At the LDA level, neutral V$_\text{Ti}$ (site 1 of 3) in monoclinic Rb$_2$Ti$_6$O$_{13}$ in C2/m (42-atom simulation cell) shows a net spin moment of the cell of 2 μB and a largest spin moment on one atom of 0.992 μB.
At the PET-MAD-S 1.6 (machine-learned potential) level, rhombohedral Nb$_3$N$_2$ in R$\bar{3}$c shows an elastic constant C44 of 139.7 GPa, a Poisson's ratio (Hill average) of 0.290, a longitudinal speed of sound in a polycrystal of 6.769 km/s, a transverse speed of sound in a polycrystal of 3.682 km/s and an elastic Debye temperature of 526.9 K.
According to PET-MAD-S 1.6 (machine-learned potential), Cd2Sn2Bi3Sb in C2 has a volume of 37.3 Å³/atom.
At the HISS+SOC level, the (110) surface of ScPdAuZn in F-43m (11.3 Å film) shows a calculated band gap of 0.00 eV.
According to PET-MAD-S 1.6 (machine-learned potential), the (10$\bar{1}$0) surface plane of trigonal Ta$_{10}$Ge$_7$ in P$\bar{3}$1m (slab thickness = 13.4 Å) has a surface energy of 2.05 J/m2.
At the PBEsol level, the (100) surface of NpCuPO in P4/nmm (3.7 Å film) shows a net magnetic moment of 0.81 μB/atom.
At the rMS-RPBEl level, the (110) surface plane of cubic TiCrMnAl in F$\bar{4}$3m (slab thickness = 8.4 Å) (remark: doubtful) shows a work function of 4.27 eV.
According to optPBE-vdW, Ru substituting for Ge in Hf3Ge2 in P4/mbm (1 in 12) has a density of states within about 0.4 eV of the Fermi level of 0.700 states/eV per atom.
At the SCAN+rVV10 level, orthorhombic Sr$_2$CaMgCl$_8$ in Immm shows a hole mass (harmonic mean over directions) of 2.235 m_e and an energy of mixing from SrCaCl4 and SrMgCl4 in the Cmmm structure of 2.125 meV/atom.
At the r2SCAN level, the (11$\bar{2}$0) surface plane of rhombohedral Ga$_2$AlB$_2$As$_5$ in R3m (slab thickness = 5.6 Å) shows a mean distance to the nearest neighbour of 2.206 Å, a distance between the film's outermost nuclei of 4.646 Å and a shortest distance between two atoms of 1.762 Å.
At the r2SCAN level, the (110) surface of LaYCu2 in Fm-3m (5.0 Å film) shows a surface energy of 0.92 J/m2.
At the PBEsol level, a (10$\bar{1}$0)-oriented film of YPt$_2$Sn (film thickness ~12 Å) shows a density of states within about 0.2 eV of the Fermi level of 0.492 states/eV per atom.
According to r2SCAN, trigonal Cd$_5$Zn$_3$S$_3$Se$_5$ in P3m1 has a formation energy of -0.77 eV/atom.
At the PBEsol level, the (110) surface plane of cubic MnRhCoZn in F$\bar{4}$3m (slab thickness = 4.1 Å) shows a net magnetic moment of 1.43 μB/atom.
At the optPBE-vdW level, Te substituting for I (site 1 of 2) in H2I3 in Fdd2 (1 in 18) (remark: doubtful) shows a density of states within about 0.4 eV of the Fermi level of 0.236 states/eV per atom.
At the PBEsol level, In2TiO3 in Pnma shows a calculated band gap of 1.20 eV.